With HSE06 ΔSCF on r²SCAN+rVV10 geometries, we obtain for a surface Hf atom (bonded to 6 O, and to Cl of the adsorbate; 1.3 Å below the adsorbate-free surface's top heavy atom; one of 2 alike) beside intact adsorbed MoOCl4 on bare m-HfO2(-111) surface (coverage 0.76 per nm²) (remark: its lab check passed, but had no case like this; less sure for a transition metal in a compound) a Hf 4f7/2 BE shift from the substrate signal of 0.08 eV.